Crystal	Space group	System	Theory	Remark	Ionization potential [eV]
orthorhombic Ho3GaS6	Cmc2_1	(110) facet, terminated by S over Ho, S and S, from the bulk band edges	HSE06	4f levels left out	6.43